Li2Be2GeS [P4mm] / SevenNet-0 (machine-learned potential) / average volume per atom: 13 Å³ per atom